Simulation summary

MgO (Fm-3m), Ga on Mg's site, charge -1, atom: Mg with 6 O at 1.95 to 2.12 Å, 4.3 Å from the defect by HSE06 ΔSCF on r2SCAN geometries (remark: such values missed their lab check, which had only other elements; the frozen core may make Mg's shifts 10 to 20% too large) -> core-level Mg 2p binding-energy shift (relative to the perfect crystal) -0.76 eV